| Formula | Symmetry | Case | Theory | Softest optical mode frequency at q = 0 (negative if unstable) [cm-1] |
|---|---|---|---|---|
| CdAuNiSr | R3m | on the lattice of SrNiAuZn | r²SCAN | 82.53 |